{"formula": "GeHfO8TiZr", "sg": "I-4, #82", "xc": "r²SCAN", "remark": "doubtful: it includes the strain energy of another functional's geometry", "mixing enthalpy with respect to I-4 HfZrGe2O8 and I-4 HfZrTi2O8 [meV atom⁻¹]": -7.443}